First-principles data

r2SCAN+rVV10 gives the (010) surface of Cs3AlTe3 (P21/c) (ending in Cs over Te, from the bulk band edges) an electron affinity of 1.46 eV.